First-principles data

Crystal; Symmetry; Case; Theory; Remark; Result
Pd2NiGe2Si; P-4m2; -; SevenNet-l3i5 (machine-learned potential); -; "elastic constant C11 162.2 GPa; elastic constant C12 173.1 GPa; elastic constant C13 141.2 GPa; elastic constant C33 160.6 GPa; elastic constant C44 17.29 GPa"
Sc2InGaSe6; R3; +2% biaxial strain in the (0001) plane, other dimensions held; PBEsol; doubtful: the gap is so narrow that the bands may be inverted; mean electron effective mass 0.42 m_e
Tl3VSe4; I-43m; -; revPBE; -; mean electron effective mass 1.64 m_e
SiO2; P6222; -; r²SCAN+rVV10; doubtful: it includes the strain energy of another functional's geometry; energy relative to the C2221 structure -7.52 meV/atom